Computed values

chlorinated monoclinic HfO2(-111), with 2.3 terminal Cl and 6.9 bridging Cl per nm², MoF6 adsorbed, 1.31 nm² cell by ωB97M-V//r2SCAN+rVV10 (remark: not checked against measurements; includes the strain of a crowded layer) → molecular adsorption energy (negative if bound) -0.33 eV
bare copper(111), reaction Ru(tmm)(CO)3 → Ru(tmm)(CO)2* + CO* (Ru(tmm)(CO)3 = tricarbonyl(trimethylenemethane)ruthenium) at a full inhibitor layer of imidazole (bound by imidazole → C3H3N2* + ½ H2; 6.1 per nm²), in-plane cell area 1.48 nm² by rev-vdW-DF2//r2SCAN+rVV10 (remark: not checked against measurements; a higher saddle may lie on the way; a surface atom is drawn up, over an unknown barrier; from a constrained structure, not a true saddle) → transition-state energy (relative to the separated reactants) 2.25 eV, activation barrier (from the adsorbed state) 2.64 eV, shift of the transition-state energy by the inhibitor (inhibited less uninhibited surface, each at its best site) 2.30 eV
TiN (100), bare, reaction Mo(cht)(CO)3 → C10H7MoO3* + H* (by C-H scission, on the surface's metal atoms; Mo(cht)(CO)3 = tricarbonyl(cycloheptatriene)molybdenum) at a full inhibitor layer of ethanol (bound by EtOH → C2H5O* + ½ H2; 6.7 per nm²), less one molecule per cell,, in-plane cell area 1.78 nm² by rev-vdW-DF2//r2SCAN+rVV10 (remark: not checked against measurements) → transition-state energy (relative to the separated reactants) 2.09 eV, activation barrier (from the adsorbed state) 2.62 eV, shift of the transition-state energy by the inhibitor (inhibited less uninhibited surface, each at its best site) 2.25 eV
bare ruthenium(0001), bis(diethylamino)silane adsorbed on a full inhibitor layer of butanethiol (bound by BuSH → C4H9S* + ½ H2; 5.7 per nm²), in-plane cell area 1.57 nm² by r2SCAN+rVV10 (remark: not checked against measurements) → molecular adsorption energy (negative if bound) -0.61 eV
bare tungsten(110), reaction [C2H5O]* + MoF6 → F* + [C2H5O]MoF5* at a full inhibitor layer of ethanol (bound by EtOH → C2H5O* + ½ H2; 6.7 per nm²), less one molecule per cell,, in-plane cell area 1.48 nm² by rev-vdW-DF2//r2SCAN+rVV10 (remark: not checked against measurements; other bonds change too; the reference layer relaxed to a lower form; the top is only an upper limit; the top may be a constrained point on the way into the layer) → transition-state energy (relative to the separated reactants) -0.43 eV
wurtzite CoO(0001) with 5.7 bridging OH per nm² (a model of cobalt's native oxide), MoO2Cl2 adsorbed on a full inhibitor layer of aniline (bound by aniline + OH* → C6H6N* + H2O; 3.6 per nm²), less one molecule per cell,, 1.40 nm² cell by transition-state theory on optB88-vdW//r2SCAN+rVV10 (remark: not checked against measurements; this method nearly closes the oxide's gap; with estimated vibrations) → Arrhenius activation energy of molecular desorption (400 °C) 2.11 eV, log10 of the rate constant of molecular desorption in s⁻¹ (250 °C) -2.6, log10 of the rate constant of molecular desorption in s⁻¹ (400 °C) 1.9, log10 of the rate constant of molecular desorption in s⁻¹ (550 °C) 4.8
non-crystalline SiO2 with 4.1 surface OH groups per square nanometer, reaction [C6H5O]* + Ru(tmm)(CO)3 → [C6H5O]Ru(tmm)(CO)2* + CO (Ru(tmm)(CO)3 = tricarbonyl(trimethylenemethane)ruthenium) at a full inhibitor layer of phenol (bound by phenol + OH* → C6H5O* + H2O; 4.1 per nm²), less one molecule per cell,, in-plane cell area 1.45 nm² by r2SCAN+rVV10 (remark: not checked against measurements; one patch of a glass that a learned potential made; the slab has a lower form) → reaction energy (from the separated reactants to the adsorbed products) 1.70 eV, reaction energy (from the separated reactants to the separated products) 1.86 eV
amorphous Si3N4 surface with 4.3 NH2 nm⁻² and 4.3 NH nm⁻², reaction Ru(tmm)(CO)3 → Ru(tmm)(CO)2* + CO (Ru(tmm)(CO)3 = tricarbonyl(trimethylenemethane)ruthenium) at a full inhibitor layer of pinacolborane (bound by HBpin + H* → BC6H12O2* + H2; 1.7 per nm²), less one molecule per cell,, supercell area 1.16 nm², p_gas = 10 Pa by transition-state theory on optB88-vdW//r2SCAN+rVV10 (remark: not checked against measurements; an unconfirmed saddle; its edge-sharing tetrahedra may be unusually reactive; one patch of a glass that a learned potential made; the slab has a lower form; with estimated vibrations) → Arrhenius activation energy of the reaction from the adsorbed state (250 °C) 1.55 eV, log10 of the rate constant of the reaction from the adsorbed state in s⁻¹ (250 °C) -1.3, log10 of the reverse rate constant in s⁻¹ (250 °C) 4.3, log10 of the reaction probability per collision (250 °C) -10.6